[r²SCAN] Co2 In1 La1 (#51): volume = 20.2 A^3/atom
[HSE06] SrBiO3 (R-3): computed band gap with SOC = 0.00 eV
[r²SCAN] Hf2Ni12P7 (P-6): shear modulus of elasticity = 78.9 GPa, modulus of elasticity = 210 GPa, lateral contraction ratio ν = 0.33, D_calc = 8.66 g/cc, bulk modulus (K) = 210 GPa, universal elastic anisotropy index = 0.01
[r²SCAN] Ca1 Pt1 Zn1 (#194): interband imaginary permittivity ε″ at 0.5 eV = 8.4, interband imaginary permittivity ε″ at 0.75 eV = 22, interband imaginary permittivity ε″ at 1 eV = 16, interband imaginary permittivity ε″ at 1.25 eV = 8.2, interband imaginary permittivity ε″ at 1.5 eV = 10, interband imaginary permittivity ε″ at 2 eV = 17
[r²SCAN+U] Ba2 Ni1 O6 Ru1 (#225): ε′(633 nm) = 10, optical dielectric constant (imaginary part, 633 nm) = 5.7
[r²SCAN] Ir1 Pt1 Ti2 (#123): mean net atomic charge of Ti from Bader analysis = 1.47 e, mean net atomic charge of Ir from Bader analysis = -1.59 e, mean net atomic charge of Pt from Bader analysis = -1.35 e
[r²SCAN] Ca5Ni2As (I4/mcm): L* value = 69, CIELAB a* = 0.00, yellowness (b*) = 3, C* = 3
[r²SCAN] K2Li12Te7 (P-3): main component Vzz of the EFG tensor at K = -0.84 ×10²¹ V/m², EFG asymmetry parameter η at the K site = 0.00, magnitude of e²qQ/h at the K site = 1.23 MHz, max. NQR freq. (K) = 0.613 MHz